Computed values

crystal; symmetry; case; method; remark; result
SrCa2PbSe4; P2/m; -; r2SCAN50+SOC; -; computed energy band gap 4.59 eV
Ga3CdSc2; #156; -; PET-OMat-S (machine-learned potential); -; frequency of the lowest Γ-point optical mode (negative values denote imaginary frequencies) 88.19 cm-1
Ba2IrCu; R3m; at 0.5 GPa; r2SCAN meta-GGA; -; "unit cell dimension a 4.372 Å; length of lattice vector c 25.03 Å; D_calc 6.378 g/cm3; nearest-neighbor distance averaged over all atoms 2.878 Å; shortest Ba–neighbor distance in the first coordination shell 3.232 Å; distance from Ba to its farthest first-shell neighbor 3.234 Å"
PbHgCu2Se4; #121; -; HSE06 hybrid DFT; -; formation energy from the elements -0.30 eV per atom
Al4BAs3Sb2; #160; at a pressure of 1 GPa; PET-OMat-S (machine-learned potential); without LO-TO splitting; highest optical phonon frequency at Γ 601 cm-1
Hf4ZnP; I422; -; WC; -; formation energy from the elements -0.65 eV per atom
Pd2LaBaSb2; #164; -; DFT (PBEsol); -; mean atomic volume 26.9 Å³ per atom
Ni2Sr2SiGe5; #38; -; DFT-LDA; doubtful: it includes the strain energy of another functional's geometry; formation energy from the elements -0.54 eV per atom
HfBa2Se4; #139; (001)-plane biaxial strain: +0.5%; PBEsol+D3(BJ); without LO-TO splitting; highest optical phonon frequency at Γ 253 cm-1
BiYOS2; #46; -; DFT (PBEsol); -; "unit cell dimension a 5.577 Å; cell length b 6.681 Å; length of lattice vector c 10.76 Å; D_calc 6.263 g/cm3; nearest-neighbor distance averaged over all atoms 2.434 Å"
YInNa2I6; #146; -; PET-OMAD-S (machine-learned potential); -; bulk modulus K 13 GPa
ZnMg3O4; #129; (001)-plane biaxial strain: -2.25%; DFT (PBEsol); -; mean atomic volume 9.2 Å³ per atom
GaCsTe2; #15; -; HSE06 hybrid DFT; -; computed lowest direct band-gap energy E_dir 2.454 eV
CdSbCl; #11; -; r2SCAN+D3(BJ); doubtful: it relaxed to a cell whose proportions differ from the given one's by over 8%; formation energy from the elements -0.67 eV per atom
ScFClI; R3m; -; HSE06+D3(BJ); -; "c33 39.97 GPa; c44 9.50 GPa; VRH Poisson's ratio 0.313"
Ga2InAl2As5; #8; -; DD-PBE0; -; computed energy band gap 1.23 eV